Computed values

1. cubic Cs2SiH6 [Fm-3m], neutral cesium-site vacancy (V_Cs), vs. pure elements, 36 atoms/cell: DFT-HSE06 (remark: doubtful: it includes the strain energy of another functional's geometry) defect formation energy 4.07 eV
2. SnGeTe2 [C2], neutral Sn vacancy (site 1 of 3), 36-atom cell, from the pure elements: DFT-PBEsol (remark: doubtful) defect formation energy 0.54 eV
3. tetragonal La2Au4InGa3 [P-4m2], neutral gold-site vacancy (V_Au) (site 3 of 3), vs. pure elements, 30 atoms/cell: DFT-HSE06 (remark: doubtful: it includes the strain energy of another functional's geometry) defect formation energy 1.51 eV
4. orthorhombic Cd3S2Se [Immm], neutral selenium-on-sulfur antisite defect (Se_S), vs. pure elements, 30 atoms/cell: DFT-r2SCAN defect formation energy 0.20 eV
5. monoclinic Sc4CoSb [C2/c], neutral scandium-site vacancy (V_Sc) (12-fold site), vs. pure elements, 24 atoms/cell: PET-OMAD-S (machine-learned potential) defect formation energy 1.92 eV
6. tetragonal SrAg4 [I4/mmm], neutral silver-site vacancy (V_Ag) (8-fold site), Ag-rich case, periodic cell with 25 atoms: WC (remark: doubtful: it includes the strain energy of another functional's geometry) defect formation energy 0.50 eV
7. monoclinic MnTe2S6 [C2/m], neutral sulfur-site vacancy (V_S) (next to 1 Mn), vs. pure elements, 27 atoms/cell: r2SCAN+rVV10 defect formation energy 0.95 eV
8. tetragonal Y2RuNi3P4 [P-4m2], neutral phosphorus-site vacancy (V_P) (site 1 of 3), vs. pure elements, 30 atoms/cell: optB86b-vdW (remark: doubtful: it includes the strain energy of another functional's geometry) defect formation energy 0.93 eV